When Ge on N's site in wurtzite GaN (P63mc) (net spin 1 μB at charge 0 and 0 μB at charge -1) is calculated with r²SCAN, the mass-weighted structural difference ΔQ = (Σ m<sub>i</sub> ΔR_i²)^½ between charge states 0 and -1 is 1.57 amu^½ Å and the maximum ionic displacement between the 0 and -1 charge states is 0.08 Å. We ran RPBE on r2SCAN+rVV10 geometries on a wurtzite GaN(0001) capacitor with Re(0001) electrodes under short-circuit boundary conditions (8 cation planes thick, hcp Re strained to fit the film, abrupt single-domain model) (remark: the same calculation in r2SCAN+rVV10 missed its lab check; a band edge may be pinned at the Fermi level; includes any change in the interface's bonding) and found that its n-type Schottky barrier for P away from the electrode relative to P toward it is -0.89 eV.